Simulation summary

compound & space group & theory & formation energy [eV per atom] \\
\hline
BaPtIn$_{2}$ intermetallic & Cmcm & r2SCAN & -0.8 \\
CF$_{4}$ & C2/c & r2SCAN+rVV10 & -2.0 \\
cadmium scandium oxide CdSc$_{2}$O$_{4}$ & Fd$\bar{3}$m & r2SCAN & -3.1 \\
tin niobium oxide SnNb$_{2}$O$_{6}$ & C2/c & r2SCAN & -2.6 \\